Calculated properties

At the DFT-LDA level, the (100) surface of tetragonal SnSi₂Ge₃ (#119) (H-passivated thin film, t = 8.2 Å) shows an E_vac − E_CBM of 3.34 eV.

According to DFT (PBEsol), the (112̄0) surface of wurtzite HgSe (4.3-Å-thick slab) has an E_vac − E_CBM of 4.04 eV.

According to PBE+D3, the (10-10) surface of layered hexagonal AlN (P63/mmc) (8.6 Å film) (remark: doubtful: it includes the strain energy of another functional's geometry) has a surface energy σ of 2.19 J/m^2.

According to optB88-vdW, a (001)-oriented film of RbBH₄ (thickness t ≈ 10 Å (ordered-cell indices), F substitution at the outermost H sites) has a calculated minimum vertical band gap of 5.854 eV.

At the HSE06@PBE level, the (010) surface of monoclinic Zn₃SSeTe (#8) (8.2-Å-thick slab) shows an E_vac − E_CBM of 3.40 eV.

At the DFT (PBEsol) level, the (110) surface of B2 RuSc (#221) (11.3-Å-thick slab) shows a vacuum work function of 3.76 eV.

According to HSE06 hybrid DFT, the (11-20) surface of InAlAsSb (P3m1) (8.6 Å film) has a calculated minimum vertical band gap of 1.830 eV.

According to DFT (PBEsol), a (110) film of ZnO (about 9 Å thick, with Fe for the outermost Zn) has a magnetic moment of 0.67 μ_B/atom.